DFT results

- low-density amorphous InGaZnO4 (4.75 g/cm³), In atom (bonded to 5 O; 3.94 Å from the defect) at interstitial H (charge +1; as a hydroxyl; nearest metals Zn at 2.4 Å, Ga at 2.5 Å, Ga at 2.6 Å, In at 2.8 Å and In at 3.0 Å): r²SCAN (remark: not checked against measurements; a learned potential made the glass; includes a lasting rearrangement of the glass; without the cell's charged background, about 0.2 eV higher per unit of positive charge; with the core hole its sign may differ) initial-state In 1s core-level binding energy shift relative to the In average in the defect-free film 0.28 eV, In 1s binding energy shift in the initial-state approximation, relative to the same atom without the defect 0.14 eV